Calculated properties

1. SrMg3PbN4 in P1, P1 order with 46% unlike pairs: hybrid DFT (HSE06) (remark: doubtful: a label or description may not fit the structure that was computed) energy per atom referenced to the Cm-ordered phase with 46% unlike pairs 8.183 meV/atom